According to DFT (PBEsol), ordered Ba$_{0.5}$Sr$_{1.5}$InGaO$_{5}$ [P1] has an energy of mixing ΔE$_{mix}$ (reference states: Ba$_{2}$InGaO$_{5}$ and Sr$_{2}$InGaO$_{5}$, both in space group Ima2) of 2.144 meV atom⁻¹.